Calculated properties

TaCu3 (P63/mmc); DFT-r2SCAN; electronic density of states near the Fermi level (within about 0.2 eV): 0.760 states/eV per atom
ordered Zr0.5Ti0.5Te2 (P2/m); r2SCAN+D3(BJ) (remark: doubtful: the average over energy may be far from the value at the Fermi level itself, and can even change the other way); electronic density of states near the Fermi level (within about 0.2 eV): 0.302 states/eV per atom
NaMg2InSe4 (Aem2); PET-MAD-S 1.6+D3(BJ) (machine-learned potential); polycrystalline shear wave velocity: 1.791 km s⁻¹; θD^el: 198.4 K
Lu2ScAuO6 (P-1); DFT-PBEsol; threshold energy for strong absorption (10 per micrometer): 2.603 eV; reflectance at 589 nm: 21.78 %; index of refraction n for 589 nm light: 2.748; extinction coefficient at 589 nm: 0.069; index of refraction n for 193 nm light: 2.320; extinction coefficient at 193 nm: 1.388
SbS2 (C2/m); MGGAC; reciprocal of the direction-averaged inverse hole effective mass: 0.565 mₑ
MgMnF6 (P312); AM05 (remark: doubtful); conduction-band effective mass: 5.03 mₑ
Al2 Ti1 (P6422); DFT-PBEsol; electronic density of states near the Fermi level (within about 0.2 eV): 1.254 states/eV per atom
Ge1 Hf3 Si2 Ti3 (P-62m); DFT-HSE06; c33: 206.5 GPa; c44: 123.2 GPa; ν_VRH: 0.234; speed of sound (longitudinal, polycrystalline): 5.737 km s⁻¹; polycrystalline shear wave velocity: 3.380 km s⁻¹; θD^el: 431.4 K